trigonal PaO2F in P3m1 by r2SCAN+rVV10 → shear modulus 62 GPa, modulus of elasticity 165 GPa